DFT results

HSE06 gives CrS [P2₁/c] a calculated band gap of 2.0 eV.
r²SCAN, at 300 K with vibrations gives N₄NiTh₄ [I4/mmm] a vibrationally corrected r²SCAN volume at 300 K of 16.79 Å3/atom.